Computed values

r²SCAN on HSE06 geometries gives a F_O-Cl_O pair in alpha-aluminum oxide [R-3c] (charge -1, spin 1/2, about C1 symmetry, nucleus: Cl with 4 Al at 2.20 to 2.43 Å and 1 F at 2.37 Å, part of the defect, 2.43 Å from the atom with the most spin) (remark: this charge is never the stable one; the isotropic part lacks core polarization; in a test radical the isotropic part was over 25% off the all-electron value) an isotropic part of the ³⁵Cl hyperfine interaction of 20.8 MHz and an anisotropic ³⁵Cl hyperfine parameter b (A∥ = a + 2b) of 1.44 MHz. HSE gives Cl on O's site next to Sc on Zr's site in monoclinic ZrO2 [P21/c] (charge +1, spin 1/2, on the O site with 3 Zr at a mean 2.09 Å, about C1 symmetry, nucleus: Cl with 3 O at 2.40 to 2.73 Å, 1 Sc at 2.41 Å and 3 Zr at 2.54 to 3.09 Å, part of the defect, 2.4 Å from the atom with the most spin) (remark: this charge is never the stable one; the isotropic part lacks core polarization; in a test radical the isotropic part was over 25% off the all-electron value) an isotropic part of the ³⁵Cl hyperfine interaction of 66.1 MHz and an anisotropic ³⁵Cl hyperfine parameter b (A∥ = a + 2b) of 22.8 MHz. DD-PBE0 on HSE06 geometries predicts that a Cl_C-As_Si pair in 4H-silicon carbide (4H polytype, charge +1, spin 1/2, on the hexagonal site of C and the hexagonal site of Si, about Cs symmetry, nucleus: Cl with 3 Si at 2.20 to 2.45 Å, part of the defect, 2.45 Å from the atom with the most spin) (remark: the isotropic part lacks core polarization) has an isotropic part of the ³⁵Cl hyperfine interaction of 74.2 MHz and an anisotropic ³⁵Cl hyperfine parameter b (A∥ = a + 2b) of 2.18 MHz. PBEsol on HSE06 geometries gives Se on Si's site next to interstitial Cl in diamond cubic Si [Fd-3m] (charge 0, spin 1/2, about Cs symmetry, nucleus: Cl with 1 Si at 2.06 Å, part of the defect, 3.03 Å from the atom with the most spin) (remark: probably depends on the cell's size; sensitive to the k-mesh; rough, as it's sensitive to the k-mesh; the isotropic part lacks core polarization; in a test radical the isotropic part was over 25% off the all-electron value) an isotropic part of the ³⁵Cl hyperfine interaction of 8.51 MHz and an anisotropic ³⁵Cl hyperfine parameter b (A∥ = a + 2b) of 1.30 MHz.